Computed values

- PtGaSe (Pca2_1): r²SCAN formation energy -0.47 eV per atom
- Li2CuSn (F-43m): r²SCAN shear modulus 38 GPa, Young's modulus 93 GPa
- Hf3CoGe3 (C2/m), (20-1) face, nonmagnetic calculation: r²SCAN work function 3.52 eV
- gadolinium ruthenate (Fd-3m), (211) face: r²SCAN surface energy 1.66 J/m²
- Y3GaO (Pnma): r²SCAN bulk modulus 80 GPa
- LiLaTl (P-6m2): r²SCAN formation energy -0.40 eV per atom
- Gd(CN2)Cl (P2_1/m): r²SCAN shear modulus 41 GPa, Young's modulus 106 GPa
- ZrVO4 (P2/c): r2SCAN+rVV10 volume 10.3 Å³ per atom